Simulation summary

Q: What does AK13 give for Sn_Ga (site 3 of 6) in ordered In0.25Ga0.75N (P3m1) (site fraction 1/18)?
A: The computed ε(lowest unoccupied) − ε(highest occupied) is 0.000 eV.

Q: What does HSE06 give for Si_O in alpha-lithia (site fraction 1/16) (remark: doubtful: the k-mesh, or the interpolation on it, may be too coarse)?
A: The computed ε(lowest unoccupied) − ε(highest occupied) is 0.245 eV.

Task: estimate the r2SCAN result for Ga3PAsSb (Cm).
Answer: computed ε(lowest unoccupied) − ε(highest occupied) 0.048 eV

Q: What does HSE06 give for Nb_Ga in chalcopyrite silver gallium diselenide (site fraction 1/8)?
A: The computed ε(lowest unoccupied) − ε(highest occupied) is 0.617 eV, the total spin magnetic moment of the cell is 2 μB and the max. atomic spin moment ms is 1.354 μB.

Q: What does HSE06 give for Si_Te (3-fold site) in α-antimony tritelluride (8.33% Si doping)?
A: The computed ε(lowest unoccupied) − ε(highest occupied) is 0.000 eV.

Task: estimate the SCAN+rVV10 result for InAlAsSb (P3m1).
Answer: computed ε(lowest unoccupied) − ε(highest occupied) 0.000 eV

Task: estimate the DD-r2SCANH result for Pb_Na in ordered Cs0.5Rb0.5NaSe (P4mm) (site fraction 1/8).
Answer: computed ε(lowest unoccupied) − ε(highest occupied) 1.877 eV, total spin magnetic moment of the cell 1 μB and max. atomic spin moment ms 0.288 μB

Q: What does HSE06+D3(BJ) give for Sn_Se^0 in SnSSe (P63mc) (24-site supercell) (remark: doubtful: a label or description may not fit the structure that was computed)?
A: The computed ε(lowest unoccupied) − ε(highest occupied) is 0.000 eV.

Q: What does HSE06 give for In4Ga2AsSb5 (P3m1)?
A: The computed ε(lowest unoccupied) − ε(highest occupied) is 0.021 eV.

Q: What does B3LYP give for Ga substituting for Sn in MgSnN2 (I-42d) (1 in 8)?
A: The computed ε(lowest unoccupied) − ε(highest occupied) is 0.000 eV and the max. atomic spin moment ms is 0.160 μB.

Task: estimate the LDA result for Si_Al (site 6 of 6) in Al6As5Sb (P3m1) (site fraction 1/24).
Answer: computed ε(lowest unoccupied) − ε(highest occupied) 0.000 eV

Task: estimate the PBEsol result for Ti_Mn in Sr2Mn2O5 (Pbam) (site fraction 1/8) (remark: not the ground state).
Answer: computed ε(lowest unoccupied) − ε(highest occupied) 0.000 eV

Task: estimate the HISS result for Ag_Zn in Sr2ZnTeO6 (C2/m) (site fraction 1/4).
Answer: computed ε(lowest unoccupied) − ε(highest occupied) 2.801 eV, total spin magnetic moment of the cell 1 μB and max. atomic spin moment ms 0.633 μB

Q: What does HSE06 give for a sheet of Ni5SiSe2?
A: The computed ε(lowest unoccupied) − ε(highest occupied) is 0.000 eV.

Q: What does AM05 give for Co_Cu in delafossite copper(I) aluminate (R-3m) (site fraction 1/16)?
A: The computed ε(lowest unoccupied) − ε(highest occupied) is 0.137 eV.

Task: estimate the CAM-B3LYP result for I_Te (6-fold site) in Te4O9 (R-3) (site fraction 1/8).
Answer: computed ε(lowest unoccupied) − ε(highest occupied) 3.443 eV, total spin magnetic moment of the cell 0.999 μB and max. atomic spin moment ms 0.175 μB